Calculated properties

Crystal	Symmetry	System	Functional	Remark	Fermi-contact hyperfine coupling a for silicon-29 [MHz]	²⁹Si anisotropic HFCC A_aniso (A∥ = A_iso + 2A_aniso) [MHz]
diamond cubic Si	Fd-3m, no. 227	substitutional Pd atom (Pd(Si)), charge +1, spin 1/2, about C3v symmetry, nucleus: Si with 4 Si at 2.35 to 2.36 Å, 5.85 Å from the atom with the most spin, mean of 3 alike	PBEsol on HSE06 geometries	the isotropic part lacks core polarization	-7.56	-1.69
beta-Si3N4	-	Fe substituting for Si (Fe(Si)), charge 0, spin 2, about Cs symmetry, nucleus: Si with 4 N at 1.73 to 1.74 Å, 3.02 Å from the atom with the most spin	r2SCAN on HSE06 geometries	the ground state is unsure; the isotropic part lacks core polarization	-2.99	-0.70
alpha-quartz SiO2	-	F at an interstitial site (F(i)), charge 0, spin 1/2, about C1 symmetry, nucleus: Si with 4 O at 1.60 to 1.68 Å, 1.68 Å from the atom with the most spin	PBEsol on HSE06 geometries	the isotropic part lacks core polarization	27.6	-0.56
4H-SiC	-	C–P complex (C(i)–P(Si)), 4H polytype, charge +1, spin 1, on the hexagonal site of Si, about Cs symmetry, nucleus: Si with 4 C at 1.79 to 1.88 Å, 1.79 Å from the atom with the most spin, mean of 2 alike	r2SCAN on HSE06 geometries	the isotropic part lacks core polarization	-33.0	-4.08